DFT (r2SCAN) run on LaTa3O9 (space group P21/m, no. 11), neutral missing Ta atom (v_Ta), Wyckoff 4f, x = 0.48, y = 0.01, z = 0.7, tantalum-rich growth conditions finished: E_form = 14.85 eV
DFT (r2SCAN) run on ordered In0.5Ga0.5N (space group Pmc21, no. 26), neutral missing N atom (v_N), N-rich growth, Wyckoff site 2b at x = 0.5, y = 0.36, z = 0.14 finished: E_form = 1.51 eV
DFT (r2SCAN) run on sederholmite (nickel(II) selenide), neutral missing Ni atom (v_Ni), Ni-rich finished: E_form = 0.46 eV
DFT (r2SCAN) run on Ti4C3N (space group R-3m, no. 166), neutral missing N atom (v_N), N-rich finished: E_form = 2.73 eV
r2SCAN+rVV10 run on wurtzite InSb (space group P63mc), neutral Sb vacancy, Sb-rich finished: E_form = 2.70 eV
DFT (r2SCAN) run on PrAg2Ge2 (space group I4/mmm, no. 139), neutral missing Pr atom (v_Pr), Pr-rich finished: E_form = 4.12 eV
DFT (r2SCAN) run on Ca2Cu9Zn3 (space group C222, no. 21), neutral missing Cu atom (v_Cu), Wyckoff position 8l (0.25, 0.06, 0.75), in the Cu-rich limit finished: E_form = 0.49 eV
r2SCAN+rVV10 run on RbSn2Cl5 (space group I4/mcm, no. 140), neutral missing Rb atom (v_Rb), Rb-rich finished: E_form = 5.27 eV
DFT (r2SCAN) run on fingerite (Cu11V6O26), neutral missing O atom (Va_O), under O-rich conditions, 2i site with fractional coordinates 0.27, 0.6, 0.28 finished: E_form = 2.14 eV
DFT (r2SCAN) run on Nb2O2(Se2O5)(SeO3)2 (space group Pc), neutral O vacancy, site 2a at 0.68 0.25 0.96, O-rich finished: E_form = 1.89 eV
DFT (r2SCAN) run on Ca5Ge2N6 (space group C2/m, no. 12), neutral missing Ge atom (v_Ge), under Ge-rich conditions, 4i site with fractional coordinates 0.34, 0, 0.92 finished: E_form = 3.88 eV
DFT (r2SCAN) run on Hf2S (space group P63/mmc), neutral S vacancy, S-rich finished: E_form = 4.63 eV
DFT (r2SCAN) run on Y2Ni3Si5 (space group Ibam, no. 72), neutral missing Y atom (v_Y), Y-rich finished: E_form = 3.97 eV
DFT (r2SCAN) run on YPS (space group Pnma, no. 62), neutral missing Y atom (v_Y), Wyckoff 4c, x = 0.01, y = 0.25, z = 0.15, yttrium-rich finished: E_form = 7.17 eV
DFT (r2SCAN) run on Ba3In2O6 (space group I4/mmm), neutral In vacancy, In-rich finished: E_form = 6.78 eV
DFT (r2SCAN) run on B-type AlP3O9 (space group P21/c), neutral O vacancy, site 4e at 0.07 0.15 0.14, O-rich finished: E_form = 4.43 eV